Calculated properties

HSE06 on r2SCAN geometries gives interstitial silicon at the basal 90° Shockley partial with an carbon core in carborundum (space group P6$_{3}$mc) (4H polytype, Burgers vector 1/3⟨1-100⟩, line along ⟨11-20⟩, glide plane (0001), core structure: glide set, with the single-period reconstruction, one defect per 12.3 Å of line) (remark: the same calculation in r2SCAN missed its lab check in Si; may include the metastable core's own relaxation) a binding energy to the dislocation (positive = attractive) for a mid-gap Fermi level, charge state 0 at the core and +2 in the bulk of 6.02 eV and a binding energy to the dislocation in charge state 0 (positive = attractive) of 7.21 eV.

HSE06 on r2SCAN geometries gives vanadium on the silicon site at the undissociated screw dislocation in elemental silicon (space group Fd$\bar{3}$m) (Burgers vector 1/2⟨110⟩, line along ⟨110⟩, core structure: glide set, reconstructed with a double period, one defect per 15.4 Å of line) (remark: the same calculation in r2SCAN missed its lab check) a binding energy to the dislocation in charge state -1 (positive = attractive) of 1.01 eV and a binding energy to the dislocation in charge state 0 (positive = attractive) of 1.15 eV.